r2SCAN+rVV10 predicts that RhTh₄Se₂S (P2/m) has a formation energy of -1.64 eV atom⁻¹.
r2SCAN+rVV10 predicts that Na3Ac2PuTe6 (C2/m) has a formation energy of -1.55 eV atom⁻¹.